First-principles data

Q: What does ωB97M-V//r2SCAN+rVV10 give for the reaction C5H13O2Si* + H2O → C5H14O3Si + H* at a full inhibitor layer of trimethoxy(propyl)silane (bound by Si(nPr)(OMe)3 + H* → SiC5H13O2* + CH4O; 1.6 per nm²) on amorphous Ta2O5 with 4.7 OH per nm² (1.27 nm² cell) (remark: r2SCAN+rVV10 missed its lab check on layers' densities and losses; one patch of a glass that a learned potential made; other bonds change too; the slab has a lower form)?
A: The activation energy E_a referenced to the adsorbed state is 2.54 eV, the apparent activation energy relative to the separated reactants is 2.04 eV, the ΔE, separated reactants → adsorbed products is -0.27 eV, the reaction energy including product desorption, relative to the separated reactants is 1.57 eV and the ΔE_des (gaseous product) is 1.84 eV.

Task: estimate the HSE06-D3(BJ)//r2SCAN+rVV10 result for the reaction AsH3(g) → AsH2* + H* (dissociative adsorption) at neighbouring atoms of two dimers in one row (bare Si and bare Si) on clean Si(001)-2×1 (2.36 nm² cell) (remark: not checked against measurements).
Answer: adsorption energy prior to reaction, negative for binding -1.20 eV

Task: estimate the r2SCAN+rVV10 result for HCl/TiO2(110) (rutile, 2.6 molecules nm⁻² adsorbed on the clean surface) (periodic surface cell, 1.15 nm² in area) (remark: sensitive to the slab's thickness).
Answer: pre-modification mean Bader charge of surface O that becomes bonded to 1 added H -1.04 e, mean net atomic charge (Bader) after modification, surface O with 1 added H neighbors -1.23 e, average initial length of the O–Ti back bonds left unbroken by the modification, for surface O atoms that bond to 1 added H 1.818 Å and avg. O-Ti back bond length, modified surface, intact bonds, surface O with 1 added H 2.001 Å

Task: estimate the ωB97M-V/SMD//B3LYP-D4 result for the aqueous wet-etch step in which water breaks the Si-Cl bond of the post-halogen-etch silicon model cluster Si(SiH3)3-Cl (in neat water with 3 additional explicit waters, associative route) (remark: this method missed its lab check; no saddle was found, so a constrained structure stands in for it).
Answer: G_rel of the 1st TS (forming Si–O bond, 25 °C, zero at separated reactants) 23.3 kJ/mol

Task: estimate the LDA result for vacancy-compensated Sr-doped Pca2₁ ZrO2, Sr on 6.25% of cation sites and vacancies on 3.12% of O sites ((111) layer biaxially strained by -2%, one Zr30Sr2O62 quasirandom cell, no configurational averaging) (remark: not checked against measurements; the polar phase is strongly distorted).
Answer: one third of the trace of the static dielectric tensor at fixed strain 28.6, film k value (static, out-of-plane, fixed strain) 32.1, ε_∞ (mean) 5.36, static k value along the long a-axis at fixed strain 23.1, strain-clamped static dielectric constant ε_bb 27.8 and κ along the polar axis c (static, fixed strain) 34.8

Task: estimate the rev-vdW-DF2//r2SCAN+rVV10 result for HCHO on amorphous SiO2 with 4.1 OH/nm² (intact molecule, surface coverage 0.69 nm^-2) (remark: the same calculation in r2SCAN+rVV10 missed its lab check; one small patch, and a learned potential made the glass; the surface is metastable, as it has a lower form; at best metastable, as a reacted form is lower in r2SCAN+rVV10).
Answer: adsorbate binding energy E_b (more negative = stronger binding) -0.69 eV

Task: estimate the rev-vdW-DF2 result for c-[C(CH(CH3)2)CHCHC(CH2)CHCH]* → c-[C(C(CH3)2)CHCHC(CH2)CHCH]* + H* on Ru(0001) (remark: this method missed its lab check).
Answer: activation barrier relative to the adsorbed reactant 0.48 eV

Q: What does rev-vdW-DF2 give for the reaction MoO2Br2* → MoO2Br* + Br* on Mo(110) precovered with 3.6 Br per nm² (1.12 nm² cell) (remark: this method missed its lab check on clean surfaces' barriers; the layer rearranges into a higher form than its reference, and a lower one may exist; it may split as it lands; the saddle has no imaginary mode on a rigid slab)?
A: The activation barrier relative to the adsorbed reactant is 0.35 eV.

Q: What does r2SCAN+rVV10//rev-vdW-DF2 give for the elementary step CH2OH* → HCHO* + H* at the Co/Si-terminated (110) surface of CoSi2 (remark: the same calculation in rev-vdW-DF2 missed its lab check)?
A: The activation barrier relative to the adsorbed reactant is 0.41 eV.

Task: estimate the B2GP-PLYP-D3(BJ)//ωB97X-D3(BJ) result for the gas-phase dissociative ionization e⁻ + Ta(NtBu)(NMe2) → Ta(NMe2) + NtBu⁺ (rearranged) + 2 e⁻ (remark: not checked against measurements; spin-contaminated).
Answer: 0 K thermochemical threshold energy 12.29 eV

Q: What does one-shot HSE06 on r2SCAN+rVV10 orbitals and geometries give for a freestanding 6-cation-layer (100) slab cleaved from bulk C2/m β-Ga2O3 (Miller indices referred to a 12.2 × 3.0 × 5.8 Å cell, 2×1 surface cell, 4 H2O adsorbed per 35 Å² cell on each surface) (remark: not checked against measurements; some molecules are loosely bound and turn easily; sensitive to the arrangement of H)?
A: The IE shift vs. bare film (from bulk E_v, avg. of both faces) is -0.61 eV.

Q: What does ωB97X-D3(BJ) give for gaseous SiMe3(iBu)⁺ (doublet, cation of: isobutyltrimethylsilane)?
A: The zero point energy (ZPE) is 6.323 eV.

Q: What does RPBE ΔSCF on r2SCAN+rVV10 geometries give for a surface Ti atom (bonded to 7 Si, and to Cl of the adsorbate; 0.1 Å above the adsorbate-free surface's top heavy atom) beside reacted AlMe2Cl (inserted into a surface bond) on bare TiSi2 (001) substrate (C54 phase) (surface concentration Γ = 0.64 nm⁻²) (remark: its lab check passed, but had no case like this; the thin slab distorts; the surface is metastable, as it has a lower form; its calibration, in a metal, may not carry over; other products may be lower)?
A: The Ti 2p3/2 binding energy (referenced to the Fermi level, calibrated to one measured line) is 454.03 eV.

Q: What does LAK on r2SCAN geometries give for a Ga atom (neighbours O at 1.82, 1.82, 1.87 and 1.89 Å; nearest metal Ga at 2.93 Å; 2.61 Å from the defect) at interstitial H (charge +1; as a hydroxyl; nearest metals Ga at 2.4 Å, Zn at 2.6 Å, Ga at 2.6 Å, Ga at 3.1 Å and Zn at 3.1 Å) in amorphous InGaZnO4 (remark: such values missed their lab check; a learned potential made the glass)?
A: The C_Q(⁷¹Ga) is -23.1 MHz and the asymmetry parameter of the nuclear quadrupole interaction is 0.67.

Q: What does ωB97M-V/SMD//B3LYP-D4 give for the transition state in the aqueous cleavage of the Mo-O bond of MoO2(OH)-OMoO2OH (a cluster model of MoO3) by water (helped by NH3) (3 further explicit waters, etchant at 1 mol/L, hydrolysis; at this point: Mo-O breaks and H transfer)?
A: The Mo-O WBO (bond to leaving group) is 0.11, the net atomic charge of the molybdenum centre from intrinsic atomic orbitals is 1.90 e and the IAO partial charge of the leaving oxygen atom is -0.79 e.

Q: What does optB88-vdW//rev-vdW-DF2 give for the reaction chain-C6* → CCCCC* + C* on Ru/Si-terminated CsCl-type RuSi(110) (chain-C6: a chain of bare carbon atoms) (remark: the same calculation in rev-vdW-DF2 missed its lab check; the surface itself rearranges; a much lower path may exist)?
A: The activation barrier relative to the adsorbed reactant is 1.95 eV.

Task: estimate the transition-state theory on optB88-vdW//r2SCAN+rVV10 result for the reaction O-H* + Hf(MeCp)2Me2 → O-Hf(MeCp)2Me* + CH4 (Hf(MeCp)2Me2 = dimethylbis(methylcyclopentadienyl)hafnium) at a full inhibitor layer of bis(dimethylamino)dimethylsilane (bound by SiMe2(NMe2)2 + H* → SiC4H12N* + C2H7N; 1.7 per nm²), less one molecule per cell, on amorphous HfO2 with 6.7×10¹⁴ OH/cm² (1.19 nm² slab cell, gas phase at 10 Pa) (remark: not checked against measurements; one patch of a glass that a learned potential made; with estimated vibrations).
Answer: Arrhenius activation energy for reaction from the adsorbed state (250 °C) 0.98 eV, log10 of the first-order rate constant for reaction of the adsorbed species, in s⁻¹, at 250 °C 2.1, decadic logarithm of the reverse reaction rate constant, k in s⁻¹, at 250 °C -8.9, Arrhenius activation energy of the gaseous product's desorption step, 250 °C 0.24 eV, log10 of the desorption rate constant of the gaseous product in s⁻¹ at 250 °C 10.6 and log10 of the reactive sticking probability at 250 °C -2.3

Task: estimate the HSE06-D3(BJ)//r2SCAN+rVV10 result for the reaction Ru(cymene)(chd) → Ru(cymene)* + chd (Ru(cymene)(chd) = (1,3-cyclohexadiene)(p-cymene)ruthenium) on amorphous Al2O3 with 7.2×10¹⁴ OH/cm² (1.11 nm² of surface per supercell) (remark: not checked against measurements; one patch of a glass that a learned potential made; other bonds change too; the slab has a lower form).
Answer: reaction energy including product desorption, relative to the separated reactants 2.31 eV

Q: What does PBEsol ΔSCF on r2SCAN+rVV10 geometries give for a surface O atom (bonded to 4 Mg, and to C of the adsorbate; 0.3 Å above the adsorbate-free surface's top heavy atom) beside intact adsorbed W(CO)6 on pristine MgO (100) facet (surface concentration Γ = 0.71 nm⁻²) (remark: its lab check passed, but had no case like this)?
A: The O 1s binding energy (referenced to the vacuum level of the adsorbate-free surface, calibrated to one measured line) is 536.19 eV and the oxygen 1s core-electron binding energy shift (ΔCEBE) from the same level in the substrate is 2.15 eV.

Task: estimate the r2SCAN+rVV10//rev-vdW-DF2 result for the reaction C2H4* → 2 CH2* on Ir(111) (remark: the same calculation in rev-vdW-DF2 missed its lab check).
Answer: activation barrier relative to the adsorbed reactant 1.45 eV and saddle-point energy with respect to the gaseous reactant -0.15 eV

Q: What does r2SCAN+rVV10 give for a single Cu adatom on the Cu_0.75Ni_0.25 surface alloy on Cu(100) (alloyed in the top layer only) (remark: this method missed its lab check on metal adatoms; the added element's arrangement is assumed)?
A: The atomic adsorption energy with respect to the isolated atom (negative means binding) is -3.557 eV.

Task: estimate the r2SCAN+rVV10 result for the reaction CH3* + H* → CH4(g) (recombinative desorption) at two top atoms that surface each other across a trough (Ga-CH3 and N-H) on otherwise uncovered (10-10) surface of GaN (slab model with a 1.32 nm² lateral cell) (remark: not checked against measurements).
Answer: reaction energy ΔE_r to the isolated products 1.11 eV, ΔE_rxn (adsorbed products, before desorption) 0.84 eV and desorption energy of the volatile product 0.27 eV

Q: What does B2GP-PLYP-D3(BJ)//ωB97X-D3(BJ) give for the gas-phase dissociative ionization e⁻ + CH2=CMeCOOMe → CH3C(CH2)CO2 + CH3⁺ + 2 e⁻ (parent molecule: methyl methacrylate) (remark: this method's mean absolute error is over its lab check's limit)?
A: The 0 K thermochemical threshold energy is 13.38 eV.

Task: estimate the r2SCAN+rVV10 result for (benzene)(1,3-cyclohexadiene)ruthenium adsorbed on β-Si3N4(0001) with 6.0 F and 6.0 NH per nm² (intact molecule, surface coverage 0.67 nm^-2).
Answer: Bader charge on the adsorbate (net, positive for electron loss) 0.04 e and VL shift upon adsorption -0.21 eV